Ba₂HfS₄ (space group I4/mmm, No. 139), free carriers (electrons) / HSE06 + SOC / 900 K Seebeck coefficient when doped to 1e+18 carriers per cubic centimeter -544 uV/K / 900 K Seebeck coefficient when doped to 1e+19 carriers per cubic centimeter -346 uV/K / 900 K Seebeck coefficient when doped to 1e+20 carriers per cubic centimeter -150 uV/K